{"compound": "MnCoS2", "space_group": "P-4m2", "method": "r²SCAN+D3(BJ)", "cell length a [Å]": 3.565, "lattice constant c [Å]": 5.012, "density ρ [g cm⁻³]": 4.641, "mean nearest-neighbour distance [Å]": 2.160, "average spacing between neighboring layers [Å]": 5.012}